First-principles data

[r2SCAN molecular dynamics] clean Al(111) + 10.9 F/nm², recoil ejection of AlF from the surface, AlF with its shared ligands kicked outward normal to the surface, its Al bonded to 6 surface Al atoms and its F atoms making 1 bonds to surface Al, Al 4.28 Å under the uppermost atom, 0.83 nm², 0 K, one run at 4.375 eV recoil: net spin moment inside the atomic spheres of the AlF at 13.76 fs = 0.00 μ_B, net spin moment inside the atomic spheres of the AlF at 28.19 fs = 0.00 μ_B, net spin moment inside the atomic spheres of the AlF at 44.61 fs = 0.00 μ_B, net spin moment inside the atomic spheres of the AlF at 70.34 fs = 0.00 μ_B, net spin moment inside the atomic spheres of the AlF at 119.37 fs = 0.00 μ_B, net spin moment inside the atomic spheres of the AlF at 168.41 fs = 0.00 μ_B